r2SCAN meta-GGA predicts that ordered AgIn<sub>0.5</sub>Ga<sub>0.5</sub>S<sub>0.5</sub>Se<sub>1.5</sub> in P1 (remark: without LO-TO splitting) has an ω<sub>max</sub>(Γ) of 326 cm-1. PET-OMat-S (machine-learned potential) predicts that intermetallic Sc<sub>2</sub>IrNi<sub>3</sub> in R-3m (remark: without LO-TO splitting) has an ω<sub>max</sub>(Γ) of 320 cm-1.